Calculated properties

Calculations on a Br atom (no bond to the surface; accepting 3 H bonds from N) of reacted HBr (split into Br (with no bond to the surface) and H (on N)) on β-Si3N4(0001) with 6.0 Si-H and 6.0 NH per nm² (coverage 0.67 per nm²) with r²SCAN+rVV10 (remark: other products may be lower) yield a shortest H-bond length H···A (accepted from N) of 2.13 Å and a vertical offset Δz from the highest non-H atom of the pre-adsorption surface of 2.1 Å.